* CoIr₇ in Fm3̄m, No. 225, substitutional rhodium on the cobalt site, 1/4 substitution: LDA (remark: doubtful: it includes the strain energy of another functional's geometry) substitution energy -0.35 eV
* Ni₂TiZrGe₂(112̄0) slab in R3m, No. 160, 4.0-Å-thick slab: N12 (remark: doubtful: it includes the strain energy of another functional's geometry) surface energy 2.05 J/m²
* Sn₂BaO₃(001) slab in Imma, No. 74, 15.4-Å-thick slab: r²SCAN calculated smallest direct gap 1.337 eV
* BiAu₂Y₂(100) slab in P4/mbm, No. 127, 11.8-Å-thick slab: rev-vdW-DF2 density of states within about 0.2 eV of the Fermi level 0.693 states/eV per atom